Simulation summary

formula & system & theory & remark & I 3d5/2 CLS vs. Si-bonded I in gas-phase SiH$_{2}$I$_{2}$ [eV] \\
\hline
hydroxylated monoclinic ZrO$_{2}$ ($\bar{1}$11) facet with 4.5 μ-OH groups per nm² & I atom (bonded to 2 Zr of the surface) of reacted SiH2I2 (split into SiH2 (on O and Zr), I (on Zr) and I (with no bond to the surface)), coverage 0.75 per nm² & PBEsol ΔSCF on r²SCAN+rVV10 geometries & not checked against measurements; other products may be lower & -3.06 \\